At the DFT-PBEsol level, Rb4TeSSe4 (#8) shows an atomic volume of 33 A^3/atom.